* Ta3In, (110) film, about 7 Å thick, with Pb for the outermost In: r2SCAN electronic DOS in a window of about ±0.2 eV centered on the Fermi energy 0.827 states/eV per atom
* Ni8Al(001) (I4/mmm, No. 139), film thickness 3.5 Å: PBEsol+SOC electronic DOS in a window of about ±0.2 eV centered on the Fermi energy 1.686 states/eV per atom, highest spin moment of any atom 0.542 μB, highest atom-resolved orbital moment mL in absolute value 0.047 μB
* TiTaW(11-20) (P3m1, No. 156), film thickness 9.0 Å: vdW-DF electronic DOS in a window of about ±0.2 eV centered on the Fermi energy 1.145 states/eV per atom
* MgPdGa(100) (I4mm, No. 107), film thickness 4.9 Å: PBEsol (remark: doubtful) electronic DOS in a window of about ±0.2 eV centered on the Fermi energy 0.480 states/eV per atom
* Nb8Pt, slab cut parallel to the (110) plane, ~14 Å thick, outermost Nb replaced by Ta: PBEsol electronic DOS in a window of about ±0.2 eV centered on the Fermi energy 0.948 states/eV per atom
* Nb2W5(0001) (R-3m, No. 166), film thickness 12.9 Å: optB88-vdW electronic DOS in a window of about ±0.2 eV centered on the Fermi energy 0.703 states/eV per atom
* RuCo2Ni(11-20) (P-6m2, No. 187), film thickness 6.4 Å: r2SCAN electronic DOS in a window of about ±0.2 eV centered on the Fermi energy 0.975 states/eV per atom, spin polarization near the Fermi level -34.80 %, highest spin moment of any atom 2.164 μB
* TiNb2Mo3(110) (P4/mmm, No. 123), film thickness 9.0 Å: BEEF-vdW electronic DOS in a window of about ±0.2 eV centered on the Fermi energy 1.075 states/eV per atom